r2SCAN gives a neutral vacancy on the In sublattice (site 5 of 6) in ordered InP0.5Sb0.5 [Pm] (supercell size: 24 atoms) an average displacement of first-nearest-neighbor atoms away from the defect site of -0.656 Å and a largest displacement of a host atom of 2.375 Å.
r2SCAN gives a neutral Fe-on-Sr antisite in cubic perovskite SrFeO3 [Pm-3m] (35-atom cell) an average displacement of first-nearest-neighbor atoms away from the defect site of -0.026 Å and a largest displacement of a host atom of 0.196 Å.